First-principles data

Formula; Symmetry; System; Functional; Remark; Result
Ir₃Ge; I4/mcm; ruthenium dopant on an iridium site (Ru_Ir) (12-fold site), Ru doping level: 16.7%; r2SCAN+SOC; -; DOS within ~0.4 eV of EF 0.760 states/eV per atom
BaIr₂; P4₃32; silicon dopant on an iridium site (Si_Ir), 1 of 16 replaced; r2SCAN+SOC; doubtful: it includes the strain energy of another functional's geometry; energy of substitution -0.86 eV
HfMoGe(100) surface; Pnma; t_film = 10.4 Å; LDA; -; DOS within ~0.2 eV of EF 0.613 states/eV per atom
Pb₂CdS₃; Imm2; selenium dopant on a sulfur site (Se_S) (4-fold site), 1 of 15 replaced; r2SCAN; -; "calculated maximum gap around the Fermi energy 0.816 eV; calculated gap between the highest occupied and lowest unoccupied levels 0.816 eV"
TiMoSe₄; Cm; -; r2SCAN; -; DOS within ~0.4 eV of EF 0.559 states/eV per atom
Ag2Cu7; Immm; (110) surface, 6.3 Å film; LDA; doubtful: it includes the strain energy of another functional's geometry; E_surf 1.56 J m⁻²
YPd₅Sn; P4/mmm; -; r2SCAN+SOC; -; DOS within ~0.4 eV of EF 0.197 states/eV per atom
KInGe2O6; C2/c; S substituting for O (site 2 of 3), 1 in 24; HSE06; doubtful: it includes the strain energy of another functional's geometry; energy of substitution 3.11 eV